NbAu2 in P6/mmm, Fe substituting for Au, 1 in 18 / r²SCAN (remark: doubtful) / net spin magnetization integrated over the cell: 1.766 μ_B
Al3GaN4 in P3m1, #156, neutral aluminum vacancy (V_Al) (site 3 of 3), 32-atom supercell / SCAN / net spin magnetization integrated over the cell: 2.999 μ_B / highest spin moment of any atom: 0.565 μ_B
Mg3V2O8 in R-3m, #166, hydrogen dopant on an oxygen site (H_O) (3-fold site), 1 in every 32 substituted / r²SCAN / net spin magnetization integrated over the cell: 1 μ_B / highest spin moment of any atom: 0.759 μ_B
Mg2MoInO6 in R3, #146, calcium dopant on a magnesium site (Ca_Mg) (site 1 of 2), 1 in every 8 substituted / MVS / net spin magnetization integrated over the cell: 4 μ_B / highest spin moment of any atom: 0.877 μ_B